Simulation summary

Cl at the Σ5 (310)[001] symmetric tilt grain boundary in bcc Mo, dopant on Mo site, 6.37 dopant atoms/nm² by PBEsol + Landauer transport (remark: the same calculation in r2SCAN missed its lab check on pure metals' clean boundaries; the solute changed the boundary's structure; may not be converged) -> specific resistance added to the clean boundary's 0.736 fΩ m², specific resistance 1.37 fΩ m², mean electron reflection probability 63.5 %, Landauer conductance per area 0.4621 ×10¹⁵ S/m²